- Ti<sub>5</sub>Ta (Cmmm): OFR2 density of states within about 0.2 eV of the Fermi level 2.090 states/eV per atom